DFT (PBEsol) predicts that the band of the Si-O stretch of OH bonded to Si (mixed with the bend of OH bonded to Si; motion of the slab's own bonds; 5 modes per cell) at the reacting site before the step O-H* + HfCp(NMe2)3 → O-Hf(NMe2)3* + CpH on hydroxylated (101) face of α-cristobalite SiO2 with 4.9 OH nm⁻² present as single silanols (lateral cell size 1.6 nm²) (remark: not checked against measurements; rough, from few k-points) has an integrated IR absorption intensity per cell, summed over both in-plane polarisations of 610 km/mol.